Formula, Space group, Case, Method, Remark, Result
Ba2GeP2, P21/c, "P vacancy, Wyckoff site 4e at 0.24, 0.6, 0.66, growth conditions giving the lowest defect formation energy", r²SCAN+rVV10 with HSE06 band edges, further charges may be stable, formation energy with Fermi level at valence band top (charge +1) 0.12 eV
In7GeIrO8, F-43m, H interstitial, r²SCAN with HSE06 band edges, -, transition level above valence band (+1/0) 1.38 eV; transition level below conduction band (+1/0) 0.01 eV
Ge2SiS4, P21/c, Ge on Si's site, r²SCAN+rVV10 with HSE06 band edges, -, unpaired electrons (charge +1) 1; unpaired electrons (charge 0) 0.00; unpaired electrons (charge -2) 0.00
Hf2ON2, I4/mmm, H interstitial, DD-RSH-CAM, -, transition level above valence band (+1/-1) 3.05 eV; transition level below conduction band (+1/-1) 0.81 eV